First-principles data

beta-trisilicon tetranitride, P dopant on a Si site adjacent to an O interstitial, charge 0, Cs symmetry | HSE06 at r2SCAN's lattice | bond length r(O–P) in the defect centre 1.482 Å